Crystal  Symmetry  Theory  Formation energy [eV atom⁻¹]
ScFeTe3  Pm-3m  PET-OMat-S (machine-learned potential)  0.1